crystal & symmetry & method & remark & ΔH_mix relative to Sr6Sn2O (P-3m1) and Mg6Sn2O (P-3m1) [meV atom⁻¹] \\
\hline
Sr3Mg3Sn2O & P1 & vdW-DF-cx & doubtful: it includes the strain energy of another functional's geometry & -30.55 \\
SrMg5Sn2O & Cm & MS-PBEl & doubtful: it includes the strain energy of another functional's geometry & 54.72 \\